We ran TASK on an As vacancy with added 2 H near the interface of Al2O3 on cation-terminated In0.5Ga0.5As(001) (2.0 Å into the In0.5Ga0.5As from interface 1, the upper cation-terminated (001) face of In0.5Ga0.5As against Al2O3) (remark: one site in one model; a metastable level in HSE06; includes a wider rearrangement of the stack; the same calculation in HSE06 missed its lab check) and found that its thermodynamic charge-state transition energy (+1/0) from the valence band top of In₀.₅Ga₀.₅As is 0.57 eV and its thermodynamic charge-state transition energy (0/-1) from the valence band top of In₀.₅Ga₀.₅As is 0.41 eV. We ran r2SCAN+rVV10 on interstitial Ru in GaAlSb2 (P-4m2) (an ordered alloy) and found that its Bader charge on Ru for defect charge state q = +2 is -0.31 e, its Bader charge on Ru for defect charge state q = +1 is -0.38 e and its Bader charge on Ru for defect charge state q = 0 is -0.42 e. When a complex of a Si dopant on an Al site and a Si dopant on an Al site (Si_Al–Si_Al) in α-aluminium oxide (charge +1, spin 1/2, about C1 symmetry, nucleus: Si with 3 O at 1.70 to 1.73 Å, part of the defect and with the most spin) is calculated with r2SCAN on HSE06 geometries (remark: this charge is never the stable one; the isotropic part lacks core polarization), the isotropic hyperfine constant a(²⁹Si) is -2349 MHz and the anisotropic part b of the silicon-29 hyperfine interaction (where A∥ = a + 2b) is -49.7 MHz. When a Zn atom (bonded to 4 O; 2.87 Å from the defect) (the lower in coupling of 2 such) at an O vacancy (charge +2; the missing O was bonded to 2 In and 2 Zn; nearest metals In at 2.4 Å, In at 2.5 Å, Zn at 2.5 Å, Zn at 2.9 Å and Zn at 2.9 Å) in amorphous In-Zn oxide (In:Zn = 1:3) is calculated with r²SCAN (remark: such values missed their lab check; a learned potential made the glass), the ⁶⁷Zn quadrupole coupling constant (C_Q) is -14.7 MHz and the η (EFG) is 0.74. When an O atom (bonded to 3 In and 1 Zn; 3.82 Å from the defect) at an O vacancy with one H 2.8 Å away (charge -1; as H on metal; the missing O was bonded to 3 In; the metals nearest to the vacant site are In at 1.4 Å, Zn at 2.0 Å, Zn at 2.4 Å, In at 2.5 Å and Zn at 3.2 Å) in a-In-Zn-O (cation ratio In:Zn = 2:1) is calculated with r²SCAN (remark: such values missed their lab check; a learned potential made the glass; the structure isn't a minimum in HSE06; it may ionize in a larger cell; metals trap two of the electrons, and in HSE06 such forms are almost never as stable as charge +1), the C_Q (e²qQ/h) of ¹⁷O is 1.40 MHz and the η (EFG) is 0.89. We ran HSE on a complex of an O dopant on a C site and a Mg dopant on a Si site (O_C–Mg_Si) in 4H-silicon carbide (4H polytype, charge -1, spin 1/2, on the hexagonal site of C and the quasi-cubic site of Si, about Cs symmetry, nucleus: C with 4 Si at 1.88 to 1.90 Å, 4.45 Å from the atom with the most spin) and found that its carbon-13 contact hyperfine coupling is 28.2 MHz, its ¹³C anisotropic hyperfine parameter b (A∥ = a + 2b) is 1.94 MHz, its net spin within the atom's Voronoi cell is 0.022 electrons, its atomic s spin population ρ_s (PAW sphere) is 0.004 electrons and its p-orbital spin population in the atom's PAW sphere is 0.011 electrons. When SiH₂I₂ adsorbed on the mixed cobalt/silicon-terminated (100) face of CoSi already carrying 20.5 cobalt adatoms per square nanometer (A = 1.17 nm²) is calculated with RPBE//rev-vdW-DF2 (remark: the same calculation in rev-vdW-DF2 missed its lab check on clean surfaces; an adsorbed state may be short-lived; it may split as it lands; an adsorbate has partly split; it binds differently on the clean surface), the shift in adsorption energy vs. the clean surface (positive if weaker) is 1.12 eV. When a random distribution of S on the Si sublattice of titanium disilicide (Fddd) (2.9 defects per 100 lattice sites, i.e. 4% of the Si sublattice) is calculated with LDA on PBEsol geometries, the Fermi-level DOS per atom is 0.32 states/(eV atom). We ran r²SCAN on the 13 O atoms (those within 4 Å of the defect) at an O vacancy (charge 0; the missing O was bonded to 1 In, 1 Ga and 2 Zn; nearest metals Ga at 1.3 Å, Zn at 1.8 Å, Zn at 1.9 Å, In at 2.4 Å and In at 3.3 Å) in amorphous mixed oxide of indium, gallium and zinc in the atomic proportions 2:3:1 (remark: not checked against measurements; a learned potential made the glass) and found that its site-averaged initial-state O 1s CLBE shift relative to the same sites without the defect is -0.17 eV. When migration of the S interstitial in pentatitanium trisilicide (P6₃/mcm) (∥ [001] (fastest axis), P_H₂S = P_H₂ = 1 bar, dilute behavior assumed, formation of compound phases excluded) is calculated with r2SCAN+rVV10 + harmonic transition-state theory on rescaled r2SCAN geometries and vibrations (remark: not checked against measurements; a lower path may have been missed; beyond the dilute limit, so only a formal value), the log10 P (permeability in atoms/m/s, T = 100 °C) is 15.5, the log10 P (permeability in atoms/m/s, T = 400 °C) is 17.0 and the log10 P (permeability in atoms/m/s, T = 800 °C) is 17.8. When Ru on Sn's site in Zn2SnO4 (P4122) is calculated with DD-RSH-CAM (remark: not converged with the cell's size; less sure for a partly filled d or f shell; the carriers may be the host's own; a charge may not be stable; the host's gap may be too wide), the (+2/+1) defect level above the top of the valence band is 0.78 eV and the (+2/+1) defect level below the bottom of the conduction band is 4.00 eV. When a C atom (in C5H7O2; bonded to 3 H and C; one of 2 alike) of reacted acetylacetone (enol) (split into C5H7O2 (on Si) and H (on N)) on clean β-Si₃N₄(101̄0) slab (surface concentration Γ = 0.76 nm⁻²) is calculated with PBEsol ΔSCF on r2SCAN+rVV10 geometries (remark: its lab check passed, but had no case like this; other products may be lower; less sure, as electrons probably drifted into a level that the hole pulls down), the C 1s core ionization energy (relative to the vacuum level of the surface with no adsorbate, calibrated using one experimental peak) is 290.99 eV. When Ga on Zn's site next to N on O's site in wurtzite ZnO (P63mc) (charge +1, spin 1/2, about Cs symmetry, nucleus: O with 4 Zn at 1.93 to 2.00 Å, 3.31 Å from the atom with the most spin, mean of 2 alike) is calculated with PBEsol on HSE06 geometries, the Fermi contact hyperfine coupling a_iso of ¹⁷O is -0.04 MHz, the anisotropic ¹⁷O hyperfine coupling constant b (A∥ = a + 2b) is -4.34 MHz, the ¹⁷O NQCC is -0.34 MHz and the net spin within the atom's Voronoi cell is 0.024 electrons. We ran r2SCAN on HSE06 geometries on a Ni dopant on a Ti site (Ni_Ti) in tetragonal strontium titanium oxide (I4/mcm) (charge -1, spin 1/2, about C1 symmetry, nucleus: Ti with 6 O at 1.84 to 2.04 Å, 3.88 Å from the atom with the most spin, mean of 2 alike) (remark: not checked against measurements; some of the distortion may be the host's own) and found that its e²qQ/h of ⁴⁷Ti is -16.5 MHz. We ran PBE0-D3(BJ)//ωB97X-D3(BJ) (ωB97X-V for some structures) on the gas-phase adduct of Ru(CO)₃ with SiHCl₃ preceding oxidative addition to form RuH(SiCl₃)(CO)₃ (in the singlet electronic state) (remark: not checked against measurements) and found that its ΔH_298 with respect to the isolated reactants is -73.4 kJ/mol. We ran ωB97M-V/SMD//B3LYP-D4 on the solution-phase reaction HCl + Ge(OH)(GeH₃)₂(OGeH₃) → GeH₃(OH) + GeCl(OH)(GeH₃)₂ (solvent: water) (1 M undissociated species in pure water, implicit solvent only) (remark: checked against only a few measurements) and found that its free energy of reaction ΔG_r (T = 25 °C) is -53.4 kJ/mol and its ΔE_rxn (electronic) is -52.3 kJ/mol. When the etch step Br(g) → Br (on its neighbour Ge), with none of the surface's bonds parted (the first reaction of Br• near the Ge-Ge back bond of (*Ge)GeBr3; once the site has reacted with 2 HBr) on mono-H-terminated Ge(100)-(2×1) (one H bonded to each dimer atom) (cell area 1.28 nm²) is calculated with r2SCAN+rVV10 (remark: its electronic state is in doubt), the bond distance of the new Ge–Br bond in the final state is 2.73 Å. When the reaction O-Ti(OiPr)3* + H2O → O-Ti(OH)(OiPr)2* + iPrOH (co-reactant's ligand exchange; following O-H* + Ti(OiPr)4 → O-Ti(OiPr)3* + iPrOH; the grafted Ti is bonded to two O and one OH of the surface) on amorphous Ta₂O₅ with an areal OH density of 4.7 groups/nm² (surface supercell of 1.27 nm²) is calculated with r2SCAN+rVV10 (remark: one patch of a glass that a learned potential made), the Bader net atomic charge on the reacting Ti atom, transition state is 2.35 e. We ran r²SCAN on Sb on Si's site next to interstitial F in zinc-blende SiGe (F-43m) (an ordered alloy, charge 0, Cs symmetry, atom: the defect's F, with 1 Si as neighbours) (remark: the defect has a further local mode, which wasn't calculated) and found that its Einstein wavenumber ν̃_E in the stiffest direction with the remaining atoms held fixed is 302 cm^-1, its middle principal Einstein frequency of the atom with the rest of the lattice held fixed is 254 cm^-1 and its ν̃_E (softest axis, all other atoms fixed) is 237 cm^-1. We ran ωB97X-D3(BJ) on the gas-phase protonolysis TS for RuF₅ + HN(CH₃)₂ → Ru(N(CH₃)₂)F₄ + HF (quartet spin surface) and found that its incipient H–F bond distance is 1.02 Å and its Mayer bond order of the forming H-F bond is 0.74. When SiHCl₃ adsorbate on CoSi₂(111) (Si termination) precovered with diisopropylacetamidinate at 1.3 nm⁻² (1.49 nm² cell, iPr-amd: N,N'-diisopropylacetamidinate) is calculated with RPBE//rev-vdW-DF2 (remark: the same calculation in rev-vdW-DF2 missed its lab check on clean surfaces; the clean surface's cell may differ in width), the shift in adsorption energy vs. the clean surface (positive if weaker) is 0.03 eV. We ran rev-vdW-DF2 on Rh in place of one Ru atom 2.3 Å below the stepped Ru(10-15) surface and found that its z(Rh) − z(top atoms of clean surface) is -2.32 Å, its distance of Rh from the ideal lattice position is 0.02 Å, its closest rhodium–ruthenium contact distance is 2.57 Å, its Rh Bader charge is -0.15 e and its max. host atom displacement is 0.02 Å. When gaseous SiH3(hfac) (name: (hexafluoroacetylacetonato)silane) is calculated with G0W0@ωB97X-D3(BJ)//ωB97X-D3(BJ), the IE of occupied level 13, numbered from the top with degenerate levels merged is 16.6 eV, the IE of occupied level 14, numbered from the top with degenerate levels merged is 17.3 eV, the IE of occupied level 15, numbered from the top with degenerate levels merged is 17.3 eV, the IE of occupied level 16, numbered from the top with degenerate levels merged is 17.4 eV, the IE of occupied level 17, numbered from the top with degenerate levels merged is 17.9 eV and the IE of occupied level 18, numbered from the top with degenerate levels merged is 18.8 eV. When the reaction Si-O + HCl → Si-Cl + H-O of one molecule with one Si-O bond in borosilicate glass with an atomic ratio B:Si = 4:15 (modeled as Si₃₀B₈O₇₂) (representative scissile bond of 1.61 Å, attacked Si center 4-fold coordinated by O, departing O 2-fold by Si with a bond angle of 144°) is calculated with PBE0-D3(BJ) on r2SCAN+rVV10 geometries (remark: the glass is a bond-switching model), the calculated E_g (Γ point, unreacted cell without the molecule) is 8.28 eV, the calculated zone-centre energy gap of the cell before the neighbouring molecule reacts is 8.14 eV, the calculated Γ-point band gap of the cell at the transition state is 7.19 eV and the calculated Γ-point electronic gap of the cell in the reaction's final state is 7.93 eV.